Calculations on HgMgSi₂P₄ (space group I-4) with DFT-r2SCAN yield a lattice constant a of 5.674 angstrom and a unit-cell edge length c of 10.43 angstrom.

With DFT-r2SCAN, we obtain for a tin-on-aluminum substitution (4-fold site) in AlSr (space group Cmcm) (1 of 16 replaced) a lattice constant a of 10.00 angstrom, a unit cell dimension b of 8.110 angstrom, a unit-cell edge length c of 5.927 angstrom, a mean distance between the dopant and its 4 nearest neighbours of 3.005 angstrom and a relative change in mean atomic volume of 0.667 %.

With DFT-HSE06, we obtain for ZrKF₅ (space group Immm) a lattice constant a of 4.184 angstrom, a unit cell dimension b of 7.551 angstrom and a unit-cell edge length c of 9.149 angstrom.

With DFT-r2SCAN, we obtain for an oxygen-on-phosphorus substitution (4-fold site) in Cu₄LaP₃ (space group P4/mmm) (1 of 12 replaced) a lattice constant a of 3.849 angstrom, a unit-cell edge length c of 8.376 angstrom, a mean distance between the dopant and its 4 nearest neighbours of 2.158 angstrom and a relative change in mean atomic volume of -1.795 %.

With DFT-PBEsol, we obtain for Pd₄MgAs₂ (space group P1) a lattice constant a of 5.281 angstrom, a unit cell dimension b of 6.967 angstrom and a unit-cell edge length c of 7.167 angstrom.

Calculations on a boron-on-silicon substitution (site 3 of 7) in GeSi₅ (space group Pmm2) (doped with 2.5% boron) with DFT-r2SCAN yield a lattice constant a of 3.842 angstrom, a unit cell dimension b of 11.57 angstrom, a unit-cell edge length c of 5.446 angstrom, a mean distance between the dopant and its 4 nearest neighbours of 2.104 angstrom and a relative change in mean atomic volume of -1.801 %.

With DFT-r2SCAN, we obtain for AuAsTe₄ (space group C2/m) a lattice constant a of 12.77 angstrom, a unit cell dimension b of 4.236 angstrom, a unit-cell edge length c of 7.196 angstrom, a volumetric mass density of 8.025 g/cm³, an avg. NN distance r_NN of 2.863 angstrom and a conventional-cell β of 123.7 degrees.

With DFT-r2SCAN, we obtain for Sb substituting for Sn (site 2 of 5) in Sn5Ge8Si (space group Cm) (1 in 15) a lattice constant a of 7.356 angstrom, a unit cell dimension b of 4.238 angstrom, a unit-cell edge length c of 24.43 angstrom, a mean distance between the dopant and its 4 nearest neighbours of 2.657 angstrom and a relative change in mean atomic volume of 0.601 %.